PBEsol predicts that a (010) slab of scandium aluminum nitride Sc₃AlN₄ (#12) (film thickness 4.6 Å) has a mean nearest-neighbour distance of 2.012 Å, a vertical distance between the film's topmost and bottommost nuclei of 3.072 Å and a minimum interatomic distance of 1.857 Å.
r²SCAN predicts that the (10-10) surface of MgTe (P6422) (6.5 Å film) has a mean nearest-neighbour distance of 2.704 Å, a vertical distance between the film's topmost and bottommost nuclei of 3.872 Å and a minimum interatomic distance of 2.682 Å.
PBEsol predicts that a (112̄0) slab of gallium scandium nitride GaScN₂ (#160) (film thickness 8.3 Å) has a mean nearest-neighbour distance of 1.949 Å, a vertical distance between the film's topmost and bottommost nuclei of 6.809 Å and a minimum interatomic distance of 1.855 Å.
PBE gives a (001) slab of orthorhombic nickel monosilicide (#62) (film thickness 5.6 Å) a mean nearest-neighbour distance of 2.254 Å, a vertical distance between the film's topmost and bottommost nuclei of 4.163 Å and a minimum interatomic distance of 2.235 Å.
PBE+D3(BJ) predicts that a free-standing 2D crystal of 1T-titanium(IV) selenide (4 ML) has a mean nearest-neighbour distance of 2.542 Å, a thickness d from the bottommost to the topmost atom of 20.87 Å and an average interlayer distance d of 5.911 Å.
r²SCAN gives a (010) slab of SnGeN₂ (#46) (film thickness 11.5 Å) a mean nearest-neighbour distance of 1.921 Å, a vertical distance between the film's topmost and bottommost nuclei of 9.762 Å and a minimum interatomic distance of 1.730 Å.
PBE predicts that a (100) slab of IrCoGeSi (#4) (film thickness 9.3 Å) has a mean nearest-neighbour distance of 2.335 Å, a vertical distance between the film's topmost and bottommost nuclei of 8.466 Å and a minimum interatomic distance of 2.264 Å.
LDA predicts that a (110) slab of CsCl-type ruthenium monoaluminide (film thickness 6.3 Å) has a mean nearest-neighbour distance of 2.539 Å, a vertical distance between the film's topmost and bottommost nuclei of 4.161 Å and a minimum interatomic distance of 2.526 Å.
PBEsol predicts that a (112̄0) slab of zirconium molybdenum nitride ZrMoN₂ (#187) (film thickness 6.0 Å) has a mean nearest-neighbour distance of 2.063 Å, a vertical distance between the film's topmost and bottommost nuclei of 4.596 Å and a minimum interatomic distance of 1.990 Å.
PBEsol predicts that a (112̄0) slab of sodium molybdenum oxide NaMoO₂ (#166) (film thickness 8.5 Å) has a mean nearest-neighbour distance of 2.100 Å, a vertical distance between the film's topmost and bottommost nuclei of 7.848 Å and a minimum interatomic distance of 1.969 Å.
PBEsol gives the (100) surface of Co6Pd (C2/m) (11.7 Å film) a mean nearest-neighbour distance of 2.375 Å, a vertical distance between the film's topmost and bottommost nuclei of 11.05 Å and a minimum interatomic distance of 2.263 Å.
PBE predicts that the (110) surface of zinc-blende CdSe (F-43m) (8.8 Å film) has a mean nearest-neighbour distance of 2.631 Å, a vertical distance between the film's topmost and bottommost nuclei of 7.001 Å and a minimum interatomic distance of 2.623 Å.
PBE predicts that a free-standing 2D crystal of In₆Te₃SeS₂ has a mean nearest-neighbour distance of 2.694 Å, a thickness d from the bottommost to the topmost atom of 5.887 Å, a cell length a of 4.187 Å, a lattice constant b of 21.62 Å, a mean separation ⟨d⟩ between selenium and its 3 closest neighbors of 2.681 Å and a mean separation ⟨d⟩ between tellurium and its 3 closest neighbors of 2.859 Å.
PBE predicts that the (100) surface of orthorhombic NiGe (Pnma) (13.5 Å film) has a mean nearest-neighbour distance of 2.366 Å, a vertical distance between the film's topmost and bottommost nuclei of 12.70 Å and a minimum interatomic distance of 2.328 Å.
r²SCAN predicts that the (001) surface of ferruccite (NaBF4) (Cmcm) (6.9 Å film) has a mean nearest-neighbour distance of 1.545 Å, a vertical distance between the film's topmost and bottommost nuclei of 5.628 Å and a minimum interatomic distance of 1.389 Å.
PBEsol gives a (0001) slab of intermetallic EuMg₂Bi₂ (#164) (film thickness 7.6 Å) a mean nearest-neighbour distance of 2.929 Å, a vertical distance between the film's topmost and bottommost nuclei of 5.123 Å and a minimum interatomic distance of 2.818 Å.